compound & space group & case & method & remark & result \\
\hline
Ge2Bi2Te5 & R3m & - & OFR2 & - & calculated widest gap near the Fermi level 0.317 eV; calculated gap between filled and empty levels 0.317 eV \\
(10$\bar{1}$0) LuCuIn surface & P$\bar{6}$2m & 6.3 Å slab & PBEsol & - & work function 3.5 eV \\
Ag$_{5}$SnSe$_{6}$ & C2/m & neutral Se-on-Ag antisite (site 3 of 3), 36-atom simulation cell, with respect to the elemental phases & r2SCAN+rVV10 & - & formation energy 0.6 eV \\
ordered AlP$_{0.5}$As$_{0.5}$ & R$\bar{3}$m & - & HSE06 & - & formation energy -0.3 eV per atom \\
(1 0 0) Pt$_{3}$Si surface & Pnma & 11.0 Å slab & r2SCAN+rVV10 & doubtful: it includes the strain energy of another functional's geometry & surface energy 2.1 J/m² \\
Ti$_{4}$NbAl$_{5}$ & Cm & neutral native Nb interstitial, 30-atom simulation cell, with respect to the elemental phases & r2SCAN+D3(BJ)-ATM & doubtful: a label or description may not fit the structure that was computed & formation energy 2.4 eV \\
PdSn$_{2}$ & Fm$\bar{3}$m & - & PBEsol & doubtful & density of states within about 0.4 eV of the Fermi level 0.375 states/eV per atom \\
Zr3Pd2NiAl3 & P-62m & - & r2SCAN & - & density 6.768 g/cm³; mean distance to the nearest neighbour 2.637 Å; lattice constant a 7.082 Å; lattice constant c 3.537 Å; mean distance from Pd to its 9 nearest neighbours 2.779 Å \\
SiS & - & neutral S vacancy in a sheet, in the silicon-rich limit, using a cell of 48 atoms & MACE-MPA-0 (machine-learned potential) & - & formation energy 1.0 eV \\
TaNb$_{2}$Co$_{9}$ & - & (0001) slab, ca. 12 Å thick, in the ordered crystal's own setting, outermost Co sites occupied by Pt & PBEsol & - & density of states within about 0.2 eV of the Fermi level 0.851 states/eV per atom; spin polarisation near the Fermi level 0.45 %; largest spin moment on one atom 0.358 μB \\
(1 0 0) Ag$_{8}$Cu surface & C2/m & 8.7 Å slab & r2SCAN & - & surface energy 1.1 J/m² \\
K$_{2}$TiWN$_{4}$ & I$\bar{4}$ & neutral Ti-on-W antisite, 40-atom simulation cell, with respect to the elemental phases & PBEsol & - & formation energy 1.9 eV \\
Zr$_{4}$Sn$_{2}$CN & P$\bar{3}$m1 & - & PET-OMAD-S (machine-learned potential) & - & bulk modulus 130 GPa \\
(1 1 0) MgSc$_{2}$Fe surface & P4/mmm & 11.0 Å slab & r2SCAN & doubtful: the cells may be in different spin or electronic states, so their differences needn't come from the stated change & surface energy 1.6 J/m² \\
AgAl3 & P4/nmm & (110) surface, 4.1 Å film & HSE06 & - & calculated band gap 0.0 eV \\
Zr$_{3}$N$_{2}$ & R$\bar{3}$c & neutral N vacancy, in the zirconium-rich limit, using a cell of 30 atoms & MACE-MPA-0 (machine-learned potential) & - & formation energy -0.1 eV \\
Y3Ag2PdSi2Ge & Amm2 & - & PBEsol & - & calculated band gap 0.0 eV \\
Sc4Ru3Fe & I4/mmm & (100) surface, 4.5 Å film & PBEsol & - & work function 3.7 eV \\
ordered WSnS$_{3.5}$Se$_{0.5}$ & Cm & neutral Sn-on-W antisite, 36-atom supercell & HISS & - & density of states within about 0.4 eV of the Fermi level 0.183 states/eV per atom \\
Cs3Rb2AuBi2 & R-3m & - & PBEsol & - & mean electron effective mass 0.15 electron masses \\
rhodochrosite (manganese(II) carbonate) & R-3c & - & WC & - & calculated widest gap near the Fermi level 2.420 eV; calculated gap between filled and empty levels 2.420 eV \\
Mn$_{2}$Fe$_{2}$Ni$_{3}$ & I4mm & - & MACE-MPA-0 (machine-learned potential) & - & bulk modulus 131 GPa \\
Zr$_{2}$ZnN & R$\bar{3}$m & Hf-for-Zr substitution, 1 out of 14 & r2SCAN+rVV10 & - & density of states within about 0.4 eV of the Fermi level 0.432 states/eV per atom \\
ScZn$_{3}$InO$_{6}$ & R3m & Zr-for-In substitution, 1 out of 4 & PBEsol & - & calculated widest gap near the Fermi level 1.331 eV; calculated gap between filled and empty levels 0.000 eV \\